DFT results

When the reaction Al(N(CH3)2)Cl* → Al(N(CH3)2)* + Cl* on Al-terminated RuAl(100) is calculated with harmonic transition-state theory on r2SCAN+rVV10//rev-vdW-DF2 (remark: the same calculation in rev-vdW-DF2 missed its lab check on barriers), the log10 of the forward rate coefficient in s⁻¹ at 200 °C is 5.2, the log10 of the forward rate coefficient in s⁻¹ at 300 °C is 6.5, the log10 of the forward rate coefficient in s⁻¹ at 400 °C is 7.4 and the log10 of the reverse rate coefficient in s⁻¹ per surface site at 300 °C, for unit coverages of the reacting species is 10.2.